Computed values

| Crystal | Method | Remark | Adatom–Co bond length (shortest) at the most stable site [Å] | Perpendicular height over the clean surface's highest atom, in the most favorable site [Å] | Bader charge at the preferred adsorption site [e] | abs(ms) of the adatom from Hirshfeld partitioning, lowest-energy adsorption site [μ_B] |
|---|---|---|---|---|---|---|
| a single Rh adatom on one layer of pseudomorphic Co on Rh(111) | GGA-PBEsol | a lower site may have been missed; it's partly embedded in the top layer; the added element's arrangement is assumed | 2.27 | 0.86 | -0.29 | 0.76 |